Simulation summary

Crystal, Space group, Functional, Formation energy [eV per atom]
CaIr2Be2, #139, r2SCAN meta-GGA, -0.39
Cs2Hf2O5, C2/m, r2SCAN meta-GGA, -3.03
CaSi4O9, #150, r2SCAN meta-GGA, -3.02
ReIrAl3, #123, r2SCAN meta-GGA, -0.59
Ca4CuHf3O12, #2, r2SCAN meta-GGA, -3.08
chalcopyrite InGaP2, -, r2SCAN meta-GGA, -0.43
TiPt6Sn, #123, r2SCAN meta-GGA, -0.66
Sr2FeTiO6, #123, r2SCAN+U, -2.84